At the r²SCAN level, the (10-10) facet of Li-Sn compound Li₁₃Sn₅ (space group P-3m1) (Li₄Sn₂ termination above Li₅Sn) shows a mean tensile surface stress (τ11 + τ22)/2 of -0.4 N/m.
At the r²SCAN level, the (001) facet of ZrCoP (zirconium cobalt phosphide) (space group Pnma) (Co termination above P) shows a mean tensile surface stress (τ11 + τ22)/2 of 1.4 N/m.
According to r²SCAN, the (001) surface of ScRh4In3 (space group I4/mmm) (ending in half a plane of In over 2 Rh) has a mean tensile surface stress (τ11 + τ22)/2 of 2.6 N/m.
According to r²SCAN, the (010) facet of Sc₉Te₂ (scandium telluride) (space group Cmc2₁) (Sc termination above Sc (out of 3 Sc), 2 Sc (out of 3 Sc) and Sc) has a mean tensile surface stress (τ11 + τ22)/2 of 0.9 N/m.
At the r²SCAN level, the (010) facet of Pd-Be compound Pd₃Be (space group Cmcm) (Pd termination above 2 Pd) shows a mean tensile surface stress (τ11 + τ22)/2 of 1.5 N/m.
At the r²SCAN level, the (10-10) facet of YAuGe (yttrium gold germanide) (space group P6₃mc) (a half-occupied layer of Y termination above AuGe) shows a mean tensile surface stress (τ11 + τ22)/2 of -0.8 N/m.
At the r²SCAN level, the (110) surface of YAg3P2S8 (space group C2/c) (ending in AgS over Ag and S) shows a mean tensile surface stress (τ11 + τ22)/2 of -0.2 N/m.
According to r²SCAN+rVV10, the (100) surface of TaTe4 (space group P4/mcc) (ending in Te over Te and Ta) has a mean tensile surface stress (τ11 + τ22)/2 of 0.7 N/m.
At the r²SCAN level, the (101) facet of Sr-Ir-Pt-Sn compound SrIrPtSn₂ (space group P4/nmm) (a half-occupied layer of Sr termination above PtSn) shows a mean tensile surface stress (τ11 + τ22)/2 of 1.7 N/m.
According to r²SCAN, the (311) surface of HfMo2 (space group Fd-3m) (ending in half a plane of Mo over Hf) has a mean tensile surface stress (τ11 + τ22)/2 of 2.8 N/m.
According to r²SCAN, the (10-11) surface of C14 MgCo2 (space group P63/mmc) (ending in half a plane of Co over MgCo) has a mean tensile surface stress (τ11 + τ22)/2 of 1.5 N/m.
According to r²SCAN, the (010) facet of Nb-W compound NbW₅ (space group Cmmm) (a half-occupied layer of NbW termination above 2 W) has a mean tensile surface stress (τ11 + τ22)/2 of 2.5 N/m.
At the r²SCAN level, the (111) facet of thiospinel Ti₂CuS₄ (space group Fd-3m) (a half-occupied layer of Ti termination above Cu) shows a mean tensile surface stress (τ11 + τ22)/2 of -0.9 N/m.
At the r²SCAN level, the (001) facet of MgSe₂O₅ (space group Pbcn) (Se termination above O) shows a mean tensile surface stress (τ11 + τ22)/2 of 0.5 N/m.
At the r²SCAN+U level, the (010) surface of CoNb2O6 (space group Pbcn) (ending in 6 O over Co) shows a mean tensile surface stress (τ11 + τ22)/2 of -0.2 N/m.
According to r²SCAN, the (101) facet of alpha-V₃S (a half-occupied layer of S termination above V) has a mean tensile surface stress (τ11 + τ22)/2 of 2.8 N/m.